First-principles data

When lanthanum yttrium aluminum oxide (La2YAl3O9) [P4/mmm] is calculated with MACE-MPA-0 (machine-learned potential), the cell volume per atom is 10.8 Å^3/atom.
When NbMoTiVSi4 [Pmm2] (+2.4% biaxial strain in the (010) plane) is calculated with DFT-LDA, the cell volume per atom is 14.5 Å^3/atom.